crystal	space group	case	functional	remark	result
H-terminated Si(110) except at the reaction site	-	reaction AsH3(g) → AsH2* + H* (dissociative adsorption) at two bonded surface atoms (bare Ge and bare Ge), 1.25 nm² cell	HSE06-D3(BJ)//r2SCAN+rVV10	r2SCAN+rVV10 missed its lab check on barriers	activation barrier (from the adsorbed state) 0.70 eV; transition-state energy (relative to the separated reactants) -0.15 eV; reverse barrier 1.88 eV
aqueous [Cu(C3H2O4)(OH)(H2O)2]⁻	-	square pyramidal, doublet, ligand bound by 2 carboxyl O; ligand, in any protonation state: malonate	B3LYP-D4/C-PCM with no outer waters	-	shortest bond length from Cu to the ligand's carboxyl O 1.963 Å; longest bond length from Cu to the ligand's carboxyl O 1.991 Å; bond length from Cu to hydroxide 1.901 Å; shortest bond length from Cu to water 2.097 Å; longest bond length from Cu to water 2.399 Å
dissociation of MnO2Cl into MnO2 and Cl in the gas phase	-	-	r2SCAN-D4//ωB97X-D3(BJ)	not checked against measurements; a ground state's spin is unsure	bond dissociation energy at 0 K 3.54 eV
hydroxylated monoclinic HfO2(-111), with 2.3 terminal OH and 2.3 bridging OH per nm²	-	band of the antisymmetric C-H stretch of CH3 bonded to O (6 modes per cell) at the reacting site after the step O-H* + Hf(OMe)4 → O-Hf(OMe)3* + MeOH, 1.3 nm² cell	r2SCAN+rVV10	the product may have lower forms	mean length of the stretching bonds 1.095 Å; Cartesian force constant between the bond's two atoms (along the bond) 29.3 eV/Å²
h-BN	P63/mmc	Pb on B's site	DD-RSH-CAM	-	distance from the Pb atom to its nearest neighbour, N (charge -2) 2.15 Å; displacement of the Pb atom from the lattice site (charge -2) 0.93 Å
α-alumina	#167	P at the O position, net spin 0 μB at charge +3 and 1 μB at charge +2, in a metastable form at charge +3	HISS	it has rearranged away from the named sites; one charge is never the lowest (negative U); such values missed their lab check	vertical emission energy if radiative (electron capture at charge +3) 2.78 eV; vertical photoionization energy (electron release from charge +2) 8.33 eV; vertical emission energy if radiative (hole capture at charge +2) 1.12 eV; vertical photoionization energy (hole release from charge +3) 6.66 eV
amorphous SiO2 with 4.1 OH groups/nm²	-	adsorbed product of the step O-H* + SiH2(NHtBu)2 → O-SiH2(NHtBu)* + tBuNH2, coverage 0.69 per nm²	r2SCAN on r2SCAN+rVV10 geometries	one small patch, and a learned potential made the glass; the surface is metastable, as it has a lower form; the product may have lower forms	shift of the vacuum level by the adsorbate (relative to the adsorbate-free surface) -0.05 eV
pair of neutral Lu and Au atoms in vacuum	-	lowest electronic state found	scalar-relativistic r2SCAN	-	highest occupied orbital energy (0.45 Å apart) -3.35 eV; highest occupied orbital energy (0.5 Å apart) -4.02 eV; highest occupied orbital energy (0.6 Å apart) -3.07 eV; highest occupied orbital energy (0.7 Å apart) -3.04 eV; highest occupied orbital energy (0.8 Å apart) -3.96 eV; highest occupied orbital energy (0.9 Å apart) -4.33 eV
CaAuIn	#62	r2SCAN structure, axes b < a < c	PBEsol + Boltzmann transport with a constant mean free path	not checked against measurements	transverse orbital magnetoresistance Δρ/ρ (averaged over three axes, with field times mean free path at 100 T nm) 2.7 %; transverse orbital magnetoresistance Δρ/ρ (averaged over three axes, with field times mean free path at 1000 T nm) 56 %; longitudinal orbital magnetoresistance Δρ/ρ (averaged over three axes, with field times mean free path at 100 T nm) 1.2 %; longitudinal orbital magnetoresistance Δρ/ρ (averaged over three axes, with field times mean free path at 1000 T nm) 20 %
amorphous gallium-zinc oxide (5:1 Ga:Zn)	-	O atom (bonded to 2 Ga and 1 Zn; 3.69 Å from the defect) at an O vacancy (charge 0; the missing O was bonded to 2 Ga and 1 Zn; nearest metals Ga at 1.6 Å, Ga at 1.8 Å, Zn at 2.5 Å, Ga at 3.0 Å and Ga at 3.3 Å)	r2SCAN	not checked against measurements; a learned potential made the glass; with the core hole its sign may differ	initial-state O 1s binding-energy shift (relative to its element's mean in the defect-free film) 0.29 eV; initial-state O 1s binding-energy shift (relative to the same atom without the defect) -0.06 eV
reaction Ru(cyclo[C(C(CH3)2)CHCHC(CH3)CHCH])(chd)* → Ru(chd)* + cyclo[C(C(CH3)2)CHCHC(CH3)CHCH]* on Ru(10-11)	-	chd: 1,3-cyclohexadiene	RPBE//rev-vdW-DF2	this method puts whole depositions too far uphill	reaction energy (each species adsorbed separately) -1.36 eV
IrF6 adsorbed on Si-terminated IrSi(011) (axes b < a < c)	-	-	RPBE//rev-vdW-DF2	the same calculation in rev-vdW-DF2 missed its lab check on binding energies	harmonic free energy of adsorption at 10 Pa (200 °C) -2.21 eV; harmonic free energy of adsorption at 10 Pa (300 °C) -1.97 eV; harmonic free energy of adsorption at 10 Pa (400 °C) -1.73 eV
InGaZnO4 with an amorphous structure	-	O atom (bonded to 1 In, 1 Ga and 1 Zn; 3.03 Å from the defect) at an O vacancy holding one H (charge +1; as H on metal; the missing O was bonded to 3 In and 1 Zn; nearest metals In at 2.1 Å, In at 2.3 Å, In at 2.4 Å, Zn at 2.4 Å and Zn at 3.0 Å)	r2SCAN	such values missed their lab check; a learned potential made the glass	quadrupole coupling C_Q of ¹⁷O -4.06 MHz; field-gradient asymmetry η 0.61
Si–O bond-breaking reaction of the SiO2 model cluster SiF3-OSi(OH)3 with HF and HCl in water	-	3 further explicit waters, etchant at 1 mol/L, its parts already together, associative path	LC-ωPBE-D3(BJ)/SMD//B3LYP-D4	this method missed its lab check	Gibbs energy barrier at 25 °C (largest rise from the reactants or any minimum reached first) 34.3 kJ/mol; log10 of the Eyring rate per bond in s⁻¹ (25 °C, 1 mol/L of preassociated etchant) 6.8
free-standing monolayer 1H-MoS2 with two neighbouring empty S columns	-	in a periodic sheet of 77 atoms	r2SCAN+rVV10	-	highest filled level relative to the vacuum -6.01 eV; lowest empty level relative to the vacuum -5.29 eV
amorphous indium-gallium oxide (1:5 In:Ga)	-	Ga atom (bonded to 5 O at 1.90 to 2.06 Å), defect-free, quenched sample 2	LAK on r2SCAN geometries	such values missed their lab check; a learned potential made the glass; the sign means little, as η is near 1	quadrupole coupling C_Q of ⁷¹Ga 15.8 MHz
polar orthorhombic (Pca21) ZrO2 with Sn on 3.12% of the cation sites	-	stress-free, one quasi-random Zr31SnO64 cell, uniform polarization reversal with the polar and spacer layers swapping roles	HSE06 on r2SCAN+rVV10 geometries	the band's highest image may be no saddle; another path to the same state is lower	calculated band gap (at the transition state) 5.8 eV
monoclinic ZrO2	P21/c	Te on O's site, on the O site with 3 Zr neighbours at a mean 2.09 Å, net spin 0 μB at charge +8 and 1 μB at charge +7	HISS	it has rearranged away from the named sites; one charge is never the lowest (negative U); an unsure charge correction; this method missed its lab check	transition level above valence band (+8/+7) 2.48 eV; transition level below conduction band (+8/+7) 3.66 eV
O vacancy holding one H in amorphous In-Ga oxide (In:Ga = 1:1)	-	mean over sites, Fermi level at the conduction band minimum, against ½O2 and ½H2	HSE06 (relaxed in HSE06)	a learned potential made the glass; not checked against measurements; some of its traps are shallow in r2SCAN, and may ionise in a larger cell	formation energy (charge -1) 4.71 eV
the reaction CF3C(O)2CHC(CF3)O* → hfac* + O* on Rh(111)	-	hfac: hexafluoroacetylacetonate	optB88-vdW//rev-vdW-DF2	not checked against measurements	reaction energy (each species adsorbed separately) -0.79 eV
otherwise H-covered Si(001)-2×1	-	band of the Si-Cl stretch of Cl bonded to Si (mixed with the motion of the slab's own bonds; one mode per cell) at the reacting site after the step BCl3(g) → BCl2* + Cl* (at the two atoms of one dimer (bare Si and bare Si)), 2.4 nm² cell	r2SCAN+rVV10	not checked against measurements; this method's intensities are noisy on Si and Ge, and weak ones by twofold or more; the product may have lower forms	infrared intensity (per cell, field normal to the surface) 18 km/mol
pair of neutral Li and As atoms in vacuum	-	lowest electronic state found, classical scattering by the repulsive part of the potential, by centre-of-mass energy	scalar-relativistic LDA	not checked against measurements	momentum-transfer cross section (at 100 eV) 1.66 Å²; momentum-transfer cross section (at 300 eV) 0.864 Å²; momentum-transfer cross section (at 1000 eV) 0.344 Å²; momentum-transfer cross section (at 3000 eV) 0.130 Å²
clean Ir(111)	-	C atom (bonded to 3 H and N; one of 8 alike) of intact adsorbed Sn(NMe2)4, coverage 0.98 per nm²	r2SCAN+rVV10	partly dissociated, with a bond stretched by over 18%; at best metastable, as a reacted form is lower	shortest bond length C-H 1.09 Å; longest bond length C-H 1.10 Å; bond length C-N 1.45 Å; height above the adsorbate-free surface's top heavy atom 5.1 Å
the reaction CH2OH* → CH2* + OH* on Si/Ti-terminated Ti5Si3(0001)	-	-	RPBE//rev-vdW-DF2	its magnetic state may differ from rev-vdW-DF2's; the program warned about an electronic state	activation barrier from the adsorbed reactant 0.14 eV